Q: What does r2SCAN give for a statistically disordered mixed crystal of CuAl0.633Sc0.367O2 [R-3m, no. 166]?
A: The avg. NN spacing (Al–O) is 1.93 Å and the avg. NN spacing (Sc–O) is 2.09 Å.

Task: estimate the r²SCAN+U result for a statistically disordered mixed crystal of Y2MoTiO7 [I41/a, no. 88].
Answer: avg. NN spacing (Mo–O) 2.03 Å and avg. NN spacing (Ti–O) 1.97 Å

Q: What does r2SCAN give for a statistically disordered mixed crystal of Ti1.5Cr0.5GeC [P63/mmc, no. 194]?
A: The avg. NN spacing (Ti–C) is 2.11 Å and the avg. NN spacing (Cr–C) is 2.05 Å.

Task: estimate the r2SCAN result for a statistically disordered mixed crystal of Ru0.75Ti0.25 [P63/mmc, no. 194].
Answer: average Ru–Ru nearest-neighbor distance 2.71 Å, avg. NN spacing (Ru–Ti) 2.70 Å and average Ti–Ti nearest-neighbor distance 2.91 Å

Q: What does r²SCAN+U give for a statistically disordered mixed crystal of YTi0.375V0.625O3 [Pnma, no. 62]?
A: The avg. NN spacing (Ti–O) is 1.98 Å and the avg. NN spacing (V–O) is 2.06 Å.

Task: estimate the r²SCAN+rVV10 result for a statistically disordered mixed crystal of Pb0.756Sn0.244Se [Fm-3m, no. 225].
Answer: avg. NN spacing (Pb–Se) 3.07 Å and avg. NN spacing (Sn–Se) 3.02 Å

Q: What does r2SCAN give for a statistically disordered mixed crystal of ZrGe0.25Si0.75O4 [I41/a, no. 88]?
A: The avg. NN spacing (Ge–O) is 1.76 Å and the avg. NN spacing (Si–O) is 1.65 Å.

Q: What does r²SCAN+rVV10 give for a statistically disordered mixed crystal of MoSe1.485Te0.515 [R3m, no. 160]?
A: The avg. NN spacing (Mo–Se) is 2.53 Å and the avg. NN spacing (Mo–Te) is 2.71 Å.

Task: estimate the r2SCAN result for a random alloy of GdAl0.375Ga0.625O3 [Pnma].
Answer: avg. NN spacing (Al–O) 1.92 Å and avg. NN spacing (Ga–O) 1.98 Å

Q: What does r2SCAN give for a statistically disordered mixed crystal of CoRhMnGe [Fm-3m, no. 225]?
A: The avg. NN spacing (Co–Mn) is 2.52 Å, the avg. NN spacing (Co–Ge) is 2.52 Å, the avg. NN spacing (Rh–Mn) is 2.58 Å and the avg. NN spacing (Rh–Ge) is 2.57 Å.

Task: estimate the r²SCAN+rVV10 result for a random alloy of Bi2Te2Se0.267S0.733 [R-3m].
Answer: avg. NN spacing (Bi–Se) 3.07 Å and avg. NN spacing (Bi–S) 3.02 Å

Q: What does r2SCAN give for a statistically disordered mixed crystal of Hf0.75Zr0.25B2 [P6/mmm, no. 191]?
A: The avg. NN spacing (Hf–B) is 2.52 Å and the avg. NN spacing (Zr–B) is 2.53 Å.

Task: estimate the r2SCAN result for a statistically disordered mixed crystal of Nb0.25Cr0.75 [Im-3m, no. 229].
Answer: average Nb–Nb nearest-neighbor distance 2.71 Å, avg. NN spacing (Nb–Cr) 2.68 Å and average Cr–Cr nearest-neighbor distance 2.63 Å

Task: estimate the r²SCAN+U result for a statistically disordered mixed crystal of V1.5Ti0.5O3 [C2/c, no. 15].
Answer: avg. NN spacing (V–O) 2.05 Å and avg. NN spacing (Ti–O) 2.00 Å

Task: estimate the r²SCAN+rVV10 result for a statistically disordered mixed crystal of Cu2CdGeTe2Se2 [I-42m, no. 121].
Answer: avg. NN spacing (Cu–Te) 2.55 Å, avg. NN spacing (Cu–Se) 2.41 Å, avg. NN spacing (Cd–Te) 2.81 Å, avg. NN spacing (Cd–Se) 2.67 Å, avg. NN spacing (Ge–Te) 2.61 Å and avg. NN spacing (Ge–Se) 2.43 Å

Task: estimate the r2SCAN result for a statistically disordered mixed crystal of Ga0.75Al1.25O3 [R-3c, no. 167].
Answer: avg. NN spacing (Ga–O) 1.99 Å and avg. NN spacing (Al–O) 1.92 Å